Crystal, Symmetry, Functional, Remark, Result
ordered InP0.25As0.5Sb0.25, "Pm, No. 6", GGA-PBE, -, volume 30.4 Å³ per atom
ordered Cd0.5Zn0.5S0.75Se0.25, "P3m1, No. 156", Stillinger-Weber (force field), without LO-TO splitting, top optical phonon 445 cm⁻¹